Computed values

| Formula | Space group | Case | Functional | Remark | Result |
|---|---|---|---|---|---|
| KNa(BH₄)₂ | R-3m | - | r2SCAN+rVV10 | - | cell volume per atom 10.2 A^3/atom |
| La₃MgSb₂ | P-4m2 | - | DFT (r2SCAN) | - | site magnetic moment (max.) 0.28 μ_B; magnetisation μ0M 0.10 T; modulus of the electron spin polarization P(EF) 23 % |
| NbS₂Cl₂ | C2/m | - | r2SCAN+rVV10 | - | sliding energy barrier 4.06 meV Å⁻²; interlayer sliding barrier (at the harder gap if there are two) 4.06 meV Å⁻² |
| K4HgAs2 | R-3m | - | r2SCAN+rVV10 | - | theoretical Kane energy EP of the lowest direct interband transition 0.00 eV |
| ZrNiP₈ | P-31c | - | r2SCAN, from the optical spectrum | - | plasma frequency ωp of the free electrons 3.65 eV |
| YCCl | C2/m | - | r2SCAN+rVV10 | - | Fermi velocity (RMS average) 7.04 10⁵ m/s; plasma frequency maximized over polarization directions 5.49 eV; plasma frequency averaged over directions in the layer plane 4.80 eV |
| Li₇N₂H | P-6m2 | - | DFT (r2SCAN) | - | formation energy from the elements -0.39 eV per atom |
| corundum-type Mg₄Nb₂O₉ | - | window: 120 400 | DFT (r2SCAN) | - | phonon frequency ω of the strongest Raman-active mode with 120 < ω < 400 cm⁻¹ 146 cm^-1; scattering efficiency S of the strongest band at Raman shifts from 120 to 400 cm⁻¹ 63.3 10⁻⁹ per cm and steradian; total Raman scattering efficiency in the 120–400 cm⁻¹ range (excluding LO modes) 200.5 10⁻⁹ per cm and steradian; area of the most intense Raman band in the 120–400 cm⁻¹ range as a percentage of the full-spectrum area 13 %; ω_max(Γ) without LO-TO splitting 807 cm^-1 |
| NaMg₂Pd₂Pt | P4/mmm | - | phonons alone in r2SCAN, at 300 K | - | r2SCAN electron mean free path at 300 K 42.7 nm |
| Ca₃Mg₃PdAl₂ | P-62m | wavelength: 532, thickness: 10 | r2SCAN, from the optical spectrum | - | plasma frequency ωp of the free electrons 4.51 eV |
| Na2Al2O(BO3)2 | P312 | - | DFT (r2SCAN) | without LO-TO splitting | maximum zone-center phonon frequency (no LO-TO splitting) 1284 cm^-1 |
| KSr₂Cu₂Br₂ | P-6m2 | - | DFT-PBEsol | - | electrical resistivity due to phonon scattering at 300 K along the least resistive direction 15.55 uOhm cm; resistivity anisotropy ρ_max/ρ_min 79.72; electrical resistivity of a square nanowire 8 nm wide at 300 K 30.2 uOhm cm |
| Ru₂CdTe | Fm-3m | element: Te | r2SCAN, harmonic | - | lowest zone-centre optical mode frequency calculated with r2SCAN (negative if imaginary) 114 cm^-1; highest q = 0 phonon frequency from the analytic part of the r2SCAN dynamical matrix 184 cm^-1; lowest cell-doubling phonon frequency (r2SCAN, negative if imaginary) 87 cm^-1; wavenumber of the largest imaginary mode at the r²SCAN level (written as negative, 0 if absent) 0 cm^-1; upper limit of the r2SCAN phonon spectrum 207 cm^-1; r2SCAN phonon frequency averaged over all modes 135 cm^-1 |
| GaSnO(BO3) | Pnma | - | r2SCAN+rVV10 | - | cell volume per atom 12.2 A^3/atom |
| NaAlS₂ | Pna2₁ | - | hybrid DFT (HSE06) | - | theoretical E_gap 4.88 eV |
| scandium oxyfluoride | Pca2₁ | - | DFT (r2SCAN) | - | density ρ 3.95 g/cm³; formation energy ΔEcp relative to the most competing phases 17 meV atom⁻¹; cohesive energy of the solid 6.64 eV per atom |